WC gives Y5SbBi4 (space group I4/m) (remark: doubtful: it includes the strain energy of another functional's geometry) a formation enthalpy of -1.02 eV per atom.
r²SCAN+D4 gives a neutral O interstitial defect in Cu3ZnTe4 (space group P-43m) (32-atom cell, from the pure elements) (remark: doubtful) a formation enthalpy of -0.63 eV.
HSE gives the (110) surface of LaOH (space group F-43m) (11.9 Å film) a theoretical band-gap energy of 4.23 eV.
rev-vdW-DF2 predicts that CaScPt2Al (space group I-4m2) has a theoretical band-gap energy of 0.00 eV.
GGA-PBEsol predicts that a (101)-oriented Hf5SnSb2 surface (space group I4/mcm) (12.5 Å film) has a theoretical band-gap energy of 0.00 eV.
r²SCAN predicts that a neutral Co antisite on the Si site (3-fold site) in Co2Hf3Si4 (space group C2/m) (27-atom cell) has a mean density of states in a window of roughly ±0.4 eV centred on E_F of 0.534 states/eV per atom.
PBEsol+DMFT predicts that Hf7TiC6N2 (space group Cm) has a largest screened d-shell local moment in the paramagnetic phase of 0.045 μB and a largest instantaneous d-electron local moment of 1.490 μB.
r²SCAN predicts that a neutral In monovacancy in Ti2InGa (space group P4/mmm) (32-atom cell) has a mean density of states in a window of roughly ±0.4 eV centred on E_F of 0.762 states/eV per atom.
vdW-DF2 gives a (10-11)-oriented Fe5Co2 surface (space group R-3m) (10.1 Å film) a work function φ of 4.61 eV.
rVV10 predicts that ZrTi2Sn2S10 (space group C2/m) has a wavenumber of the lowest-lying optical phonon at the Brillouin zone centre (negative if imaginary) of 27.80 cm⁻¹.
GGA-PBEsol predicts that Sr2AuN (space group R3m) has a formation enthalpy of -0.64 eV per atom.
HSE gives C substituting for N (site 1 of 8) in ZrTiN2 (space group P4mm) (12.5% C) a mean density of states in a window of roughly ±0.4 eV centred on E_F of 0.319 states/eV per atom.